Simulation summary

r2SCAN ΔSCF on r2SCAN+rVV10 geometries run on clean Ru(0001), N atom (in C8H20N2Si; bonded to 2 C and Si) of reacted SiH2(NEt2)2 (split into C8H20N2Si (on Ru) and 2 × H (on Ru)), at a coverage of 0.63/nm² (remark: its lab check passed, but had no case like this; other products may be lower) finished: BE(N 1s) relative to the Fermi edge with single-line experimental calibration = 398.08 eV
HSE06 ΔSCF on r2SCAN+rVV10 geometries run on amorphous Si3N4 with 4.3 NH2 and 4.3 NH per nm², surface N atom (bonded to 3 H and Si; donating an H bond to N; 0.9 Å below the adsorbate-free surface's top heavy atom) beside reacted MeSO3H (split into CH3O3S (on Si) and H (on N)), coverage 0.86 per nm² (remark: its lab check passed, but had no case like this; one small patch, and a learned potential made the glass; the surface is metastable, as it has a lower form; other products may be lower) finished: nitrogen 1s ionisation energy referred to the adsorbate-free surface's vacuum level after calibration against a single measured line = 405.59 eV, N 1s relative binding energy (substrate line set to zero) = 4.52 eV